DFT results

Q: What does DFT-PBEsol give for the band of the symmetric C-H stretch of CH3 bonded to Si (3 modes per cell) at the reacting site before the step O-SiMe3* + SiH2Cl2 → O-SiH2Cl* + SiMe3Cl (earlier: SiMe3(NMe2) binds at O-H and loses NMe2 as HNMe2) on (101)-oriented alpha-cristobalite SiO₂ with 4.9 Q3 Si-OH surface sites per nm² (1.6 nm² cell) (remark: not checked against measurements; rough, from few k-points)?
A: The in-plane IR intensity per cell (x + y) is 6.8 km/mol.

Q: What does r2SCAN-D4//ωB97X-D3(BJ) give for the gas-phase protolysis MoH2(EtCp)2 + CH3OH → MoH2(CH3O)(EtCp) + EtCpH (EtCpH: 1-ethylcyclopentadiene) (remark: the same calculation in ωB97M-V missed its lab check on transition metals' reaction enthalpies)?
A: The ΔH_r(T = 298 K) is 128.6 kJ/mol.

Task: estimate the r2SCAN+rVV10 result for one triplet O2 molecule in amorphous Al2O3 (at one cell's lowest site, centred 2.36 Å from the nearest atom of the undisturbed glass, closest contact O to Al 2.37 Å) (remark: not checked against measurements; a learned potential made the glass; the search can miss sites where the gas takes an electron or reacts).
Answer: insertion energy (from the gas phase, negative when bound) 0.42 eV and zero-point vibrational energy (ZPVE) correction to the solution energy 0.05 eV

Q: What does ωB97M-V//ωB97X-D3(BJ) give for the reactant complex of the gas-phase ligand exchange AlH(CH3)2 + Al(N(CH3)2)3 → AlH(N(CH3)2)(CH3) + Al(N(CH3)2)2(CH3) (singlet) (remark: not checked against measurements)?
A: The enthalpy at 298 K with respect to the infinitely separated reactants is -170.4 kJ/mol.

Task: estimate the r2SCAN molecular dynamics result for the recoil ejection of H2O from the surface of clean amorphous HfO₂ after addition of HCl at 7.5 nm⁻² (kick along the outward normal to the group H2O as a whole, which has no covalent bonds to the surface and whose O lies 0.14 Å below the highest atom, 1.19 nm² cell at 0 K, one trajectory after a recoil of 0.671 eV) (remark: may be off, as the trajectory didn't conserve energy well; a learned potential made the glass).
Answer: vertical displacement of H₂O at 20.8 fs 0.53 Å, vertical displacement of H₂O at 43.3 fs 1.01 Å, vertical displacement of H₂O at 71.8 fs 1.51 Å and vertical displacement of H₂O at 104.8 fs 2.00 Å

Task: estimate the harmonic transition-state theory on optB88-vdW//rev-vdW-DF2 result for the reaction MoOBr2* → MoOBr* + Br* on Si-terminated Mo5Si3(110) (remark: the same calculation in rev-vdW-DF2 missed its lab check on barriers).
Answer: log10 k_fwd (s⁻¹) at 200 °C 3.6, log10 k_fwd (s⁻¹) at 300 °C 5.4, log10 k_fwd (s⁻¹) at 400 °C 6.6 and log10 k_b (s⁻¹ per site, unit coverages) at 300 °C 3.4

Task: estimate the DFT-r2SCAN result for Be on Al's site in Ru2Al3 in I4/mmm (the lowest of the inequivalent sites).
Answer: Be Bader charge 1.45 e, local magnetic moment on Be 0 Bohr magnetons, Ω_rel -5.0 Å3, closest Be-Ru contact 2.39 Å and closest Be-Al contact 2.59 Å

Q: What does DFT-r2SCAN give for cubic SrTiO₃ (Pm-3m) with Sb at 3.7% of the Ti positions and a dopant density of 6.2 × 10²⁰ /cm³ (periodic array of neutral dopants, at the undoped r2SCAN lattice, no spin-orbit coupling) (remark: not checked against measurements; forms that distort the whole host were lower)?
A: The Ω_cell × rms electron–dopant matrix element M_kk′ for k and k′ 0.54 Å⁻¹ apart at 0.04 eV from the band edge is 38 eV Å³.

Q: What does HSE06 on r2SCAN geometries give for an extra Ir atom in amorphous SrTiO3 (charge 0, mean over cells) (remark: not checked against measurements; a learned potential made the glass)?
A: The diffusion barrier for 10 Å of travel starting at the global-minimum site is 1.92 eV.

Task: estimate the PBEsol + non-self-consistent spin-orbit coupling on rescaled r2SCAN geometries result for a suspended (111)-oriented film, 3.11 nm in thickness, of cubic iridium in Fm3̄m, cubic (14 atomic layers, with 7.8 N atoms/nm² adsorbed in an ordered layer on the top face, 300 K, current along [1-21]) (remark: not checked against measurements).
Answer: G_ball/W 56.6 G₀/nm, ballistic Landauer conductance per cross-sectional area G/A 1.41 ×10¹⁵ S/m², per-area ballistic conductance ratio (G/A)/(G/A)_bulk 0.737, σ/σ_bulk in the constant relaxation time approximation with τ = τ_bulk 0.570 and ballistic conductance relative to the clean film along the same crystal direction 0.864

Task: estimate the DFT (LDA) result for Al₀.₆₇Sc₀.₃₃N:Si,C (layered hexagonal, planarity enforced, Si = 8.33% of cations, C = 8.33% of anions) (stress-free, one quasi-random Al28Sc16Si4C4N44 cell) (remark: not checked against measurements).
Answer: a-axis lattice constant 3.394 Å and unit-cell dimension along the c axis 4.266 Å

Q: What does rev-vdW-DF2 give for an ordered monolayer of the phosphonic acid C4H11O3P (R-PO(OH)2 → RPO3H* + ½ H2, R = butyl) on bare Pt(111) surface (3.75 molecules per nm², 1 per cell) (remark: not checked against measurements)?
A: The average reaction energy per adsorbate (uncoated surface and gas as reference, negative = favourable) is -1.11 eV, the reaction energy per unit area relative to the uncoated surface and gas-phase molecules (negative = favorable) is -4.1 eV/nm² and the work function of the unfunctionalized surface is 5.99 eV.

Task: estimate the HSE06 on r2SCAN geometries result for 3C-SiC (F-43m) with V on 3.12% of the C sites (1.5×10²¹ cm⁻³) (periodic array of neutral dopants, at the undoped r2SCAN lattice, site symmetry 3m, no spin-orbit coupling) (remark: not checked against measurements; the valence band edge is ill-defined).
Answer: theoretical average energy of the second-lowest in-gap majority-spin V d state, referenced to the valence band maximum 1.37 eV, theoretical bottom of the second-lowest majority-spin V d level in the gap (above the valence band edge) 1.13 eV, theoretical top of the second-lowest majority-spin V d level in the gap (above the valence band edge) 1.50 eV, percentage occupation of the second-lowest majority-spin V d-derived level in the band gap 100 % and share on V of the second-lowest majority-spin V d level in the gap 62 %

Q: What does PBEsol ΔSCF on r2SCAN+rVV10 geometries give for a surface O atom (bonded to 2 Zr, and to Zr of the adsorbate; 0.7 Å below the adsorbate-free surface's top heavy atom; one of 2 alike) beside the adsorbed product of the step O-H* + Zr(NMe2)4 → O-Zr(NMe2)3* + HNMe2 on OH-terminated m-ZrO₂(001) (7.5 bridging OH nm⁻²) (coverage 0.93 per nm²) (remark: its lab check passed, but had no case like this; the product may have lower forms)?
A: The O 1s BE (vs. E_vac of the adsorbate-free surface, one-point calibration to experiment) is 534.71 eV and the ΔE_B(O 1s) relative to the substrate line is -0.42 eV.

Task: estimate the DFT-r2SCAN result for H trapped at a vacancy of C in Ti3SiC2 in P63/mmc (remark: not checked against measurements).
Answer: log₁₀ c_v for 50% H trapping at 100 °C (c_v in vacancies per host atom) -17.2, log₁₀ c_v for 50% H trapping at 400 °C (c_v in vacancies per host atom) -9.6 and log₁₀ c_v for 50% H trapping at 800 °C (c_v in vacancies per host atom) -6.1

Task: estimate the PBEsol on HSE06 geometries result for substitutional La on the Zr site neighboring substitutional Y on the Hf site in hafnium zirconate in Pc, monoclinic (polar orthorhombic phase, Hf and Zr in alternate (001) planes, charge -1, spin 1/2, about C1 symmetry, nucleus: La with 8 O at 2.27 to 2.84 Å, part of the defect, 2.33 Å from the atom with the most spin) (remark: this charge is never the stable one; the isotropic part lacks core polarization).
Answer: ¹³⁹La Fermi contact hyperfine coupling 58.8 MHz and anisotropic HF constant b of ¹³⁹La (defined by A∥ = a + 2b) 55.4 MHz